First-principles data

[r2SCAN with semicore states] low-density a-InGaZnO4 (ρ = 5.53 g/cm³), Ga atom (bonded to 5 O at 1.89 to 1.95 Å), defect-free, quenched sample 7 (remark: such values missed their lab check; a learned potential made the glass): quadrupole coupling C_Q of ⁷¹Ga = 8.8 MHz